DFT results

DFT-HSE06 predicts that Sc4GaAs5 in Imm2 has a calculated bandgap energy of 1.90 eV.